DFT (PBEsol) predicts that the band of the O-H stretch of hydrogen-bonded OH bonded to Si (one mode per cell) at the reacting site before the step Al-O-H* + Hf(NMe2)4 → Al-O-Hf(NMe2)3* + HNMe2 (earlier: AlMe3 monomer binds at O-H and loses Me as CH4, then H2O replaces the grafted group's Me with OH, releasing CH4 (twice)) on α-cristobalite SiO2(101) with 4.9 single silanols per nm² (1.6 nm² cell) (remark: not checked against measurements) has an infrared intensity I<sub>⊥</sub> (per cell, field perpendicular to the surface plane) of 290 km/mol.

DFT (PBEsol) predicts that the band of the torsion of OH bonded to Ga (one mode per cell) at the reacting site before the step O-H* + O-AlMe2* → (O)2AlMe* + CH4 (earlier: AlMe3 monomer binds at O-H and loses Me as CH4) on amorphous InGaZnO4 with 6.9 OH per nm² (1.2 nm² cell) (remark: not checked against measurements; one small patch, and a learned potential made the glass) has an infrared intensity I<sub>⊥</sub> (per cell, field perpendicular to the surface plane) of 11 km/mol.

rev-vdW-DF2 predicts that the band of the skeletal bend at B bonded to two F and Ir (mixed with the Ir-B stretch of B bonded to two F and Ir; symmetric B-F stretch of F bonded to B; the higher in wavenumber of 2 such; one mode per cell) at the reacting site before the step F* + BF2* → BF3 (earlier: BF3 dissociates at its bond to F) on bare Ir(111) surface (1.0 nm² supercell) (remark: not checked against measurements) has an infrared intensity I<sub>⊥</sub> (per cell, field perpendicular to the surface plane) of 28 km/mol.

rev-vdW-DF2 predicts that the band of the bend of OH bonded to Si (mixed with the Si-O stretch of OH bonded to Si; 2 modes per cell) at the reacting site before the step O-H* + Hf(NEtMe)4 → O-Hf(NEtMe)3* + HNEtMe on Si(100)-(2×1) with coadsorbed OH and H (one pair per dimer, all OH along one edge of the dimer row) (1.2 nm² supercell) (remark: not checked against measurements) has an infrared intensity I<sub>⊥</sub> (per cell, field perpendicular to the surface plane) of 37 km/mol.

r2SCAN+rVV10 predicts that the band of the antisymmetric N-H stretch of weakly hydrogen-bonded NH2 bonded to Hf and Si (one mode per cell) at the reacting site before the step N-HfCl2(NH2)* + NH3 → N-HfCl(NH2)2* + HCl (earlier: HfCl4 binds at N-H and loses Cl as HCl, then NH3 replaces the grafted group's Cl with NH2, releasing HCl) on β-Si<sub>3</sub>N<sub>4</sub>(0001) covered with NH<sub>2</sub> (6.0 nm⁻²) and NH (6.0 nm⁻²) (1.5 nm² supercell) (remark: not checked against measurements) has an infrared intensity I<sub>⊥</sub> (per cell, field perpendicular to the surface plane) of 6.8 km/mol.

rev-vdW-DF2 predicts that the band of the bend of GeH bonded to three Ge (mixed with the Ge-B stretch of BH2 bonded to Ge; 7 modes per cell) at the reacting site after the step BH3(g) → BH2* + H* (at two bonded surface atoms (bare Ge and bare Ge)) on otherwise H-covered Ge(110) (1.4 nm² cell) (remark: not checked against measurements; the product may have lower forms) has an infrared intensity I<sub>⊥</sub> (per cell, field perpendicular to the surface plane) of 4.1 km/mol.